1. β-HfMo2O8 (space group C2/c), (22-1) surface: r²SCAN (remark: perhaps lowered by a distortion) surface energy per unit area 0.66 J m-2
2. LiNd3SiS7 (space group P63, no. 173), phosphorus replacing sulfur: r2SCAN, against HSE06's band edges (remark: 4f levels left out) donor transition level below the conduction band minimum 1.99 eV, EA − EV of the dopant 0.97 eV, deepest defect energy level (above the VBM or below the CBM, whichever is closer) 0.97 eV
3. Li3Sb(OH)6Cl2(02-21) (space group R-3m, no. 166): r2SCAN+rVV10 surface energy per unit area 0.41 J m-2
4. Sr3As2S6 (space group R3c, no. 161): r²SCAN electron density-of-states effective mass 3.32 m₀, DOS effective mass md* for holes 2.69 m₀, smallest vertical gap to the next band up among states near the conduction band edge 0.05 eV, smallest principal value of the conduction-band effective mass tensor 1.68 m₀, maximum directional electron effective mass 1.89 m₀, abs(Ec↑ − Ec↓) 0.00 eV
5. Mg3CdBeTe5 (space group P21, no. 4): HSE06 calculated smallest direct band-gap energy Eg,dir 3.06 eV, calculated energy gap including spin-orbit interaction 2.77 eV
6. Sr3Al(BO3)3 (space group R-3): r²SCAN bulk modulus K 105 GPa
7. Ti5O(2 1 -1) (space group C2/c, no. 15): r²SCAN surface energy per unit area 2.29 J m-2
8. yttrium zirconate pyrochlore: r²SCAN theoretical density 5.43 g/cm³, formation energy ΔEcp relative to the most competing phases 55 meV/atom, cohesive energy 7.37 eV atom⁻¹